DFT results

Hf1 Ir1 Si1 (Pnma) by r2SCAN => density 14.07 g/cm³, cohesive energy 7.21 eV/atom, states at Fermi level 0.577 per eV per atom
L12 Mg3In (Pm-3m) by r2SCAN => density 3.52 g/cm³, energy above competing phases -8 meV/atom, cohesive energy 2.00 eV/atom, states at Fermi level 0.37 per eV per atom
Cd1 Pd4 Pt4 (I4/mmm) by r2SCAN => density 15.76 g/cm³, energy above competing phases 12 meV/atom, cohesive energy 4.62 eV/atom, states at Fermi level 1.13 per eV per atom
Ga3 Ge1 Nb12 (Pmmm) by r2SCAN => density 8.45 g/cm³, energy above competing phases 50 meV/atom, cohesive energy 5.84 eV/atom, states at Fermi level 1.57 per eV per atom
Hg8Cd7IrTe8Se8 (P1) by r2SCAN+rVV10 => density 7.07 g/cm³, energy above competing phases 129 meV/atom, cohesive energy 2.31 eV/atom, states at Fermi level 0.01 per eV per atom
L12 Pt3Zn (Pm-3m) by r2SCANh => density 18.42 g/cm³, energy above competing phases -4 meV/atom
CaRhSb (Pnma) by r2SCAN+rVV10 => density 6.83 g/cm³, energy above competing phases 5 meV/atom, cohesive energy 4.50 eV/atom, states at Fermi level 0.49 per eV per atom
ZnO (zinc oxide) by r2SCAN+U => density 5.72 g/cm³, energy above competing phases -971 meV/atom [expt.: density 5.6 g/cm³ (zincite, synthetic)]
Cu2 O5 S2 Sc2 Sr3 (I4/mmm) by r2SCAN => density 4.83 g/cm³, energy above competing phases 44 meV/atom, cohesive energy 5.60 eV/atom
O31 Sn16 (Fmm2), spin-restricted by r2SCAN => density 6.85 g/cm³, cohesive energy 4.80 eV/atom
Br1 F2 I1 Pb2 (P4/nmm) by optB86b-vdW => density 7.49 g/cm³, energy above competing phases 0 meV/atom
Cu2GeS3 (copper germanium sulfide) (Imm2) by r2SCAN => density 4.45 g/cm³, energy above competing phases 12 meV/atom, states at Fermi level 0.05 per eV per atom [expt.: Cu2GeS3 (β, cubic, F-43m): density 4.45 g/cm³ (experimental)]
Ti6Ge5 (Ibam) by r2SCAN => density 6.19 g/cm³, energy above competing phases 15 meV/atom, cohesive energy 5.03 eV/atom, states at Fermi level 0.85 per eV per atom
Zr36Be (C2), no spin by r2SCAN => density 6.37 g/cm³, cohesive energy 5.59 eV/atom, states at Fermi level 0.841 per eV per atom
Hf1 Na1 O4 Sc1 (Pmc21) by r2SCAN+rVV10 => density 6.19 g/cm³, energy above competing phases 14 meV/atom, cohesive energy 6.81 eV/atom
BaY2F8 (C2/m) by r2SCAN+rVV10 => density 5.11 g/cm³, energy above competing phases -2 meV/atom, cohesive energy 6.12 eV/atom [expt.: density 5 g/cm³]
Ba7 Bi16 Ca1 O48 (P-31m) by r2SCAN => density 6.86 g/cm³, energy above competing phases 12 meV/atom, cohesive energy 4.08 eV/atom
MnAl2 (P4/mmm) by r2SCAN => density 3.95 g/cm³, energy above competing phases 112 meV/atom, cohesive energy 3.62 eV/atom, states at Fermi level 0.36 per eV per atom
Mn1 O6 Sn2 (Pbcn) by r2SCAN+U+rVV10 => density 6.62 g/cm³, energy above competing phases 41 meV/atom
orthorhombic BaCu2Se2 by r2SCAN => density 6.48 g/cm³, energy above competing phases 1 meV/atom, cohesive energy 4.03 eV/atom
Ge3 Zr5 (P63/mcm) by PBEsol => density 7.25 g/cm³, energy above competing phases -8 meV/atom, states at Fermi level 0.43 per eV per atom [expt.: density 7.29 g/cm³ (Mn5Si3 type, x-ray density)]
tetradymite (Bi14Te13S8) (R-3) by r2SCAN+rVV10 => density 7.23 g/cm³, energy above competing phases 17 meV/atom, cohesive energy 2.98 eV/atom
DyMnOs (Imma) by r2SCAN => density 12.61 g/cm³, energy above competing phases -46 meV/atom, states at Fermi level 0.66 per eV per atom
Ti3PdZn2 (P4mm) by r2SCAN => density 6.83 g/cm³, energy above competing phases 24 meV/atom, cohesive energy 3.87 eV/atom, states at Fermi level 0.52 per eV per atom